First-principles data

Formula & Symmetry & System & Functional & Result \\
\hline
rhombohedral F$_6$SrV & R$\bar{3}$m, rhombohedral & biaxially strained by +2% in the (11$\bar{2}$0) plane & r2SCANh & largest spin moment on one atom 0.833 μB; energy relative to the unstrained cell -0.033 meV/atom; mean in-plane stress, positive in tension 0.984 GPa \\
tetragonal O$_6$PbSnTi$_2$ & I4mm, tetragonal & - & MACE-MPA-0+D3(BJ) (machine-learned potential) & bulk modulus 49 GPa \\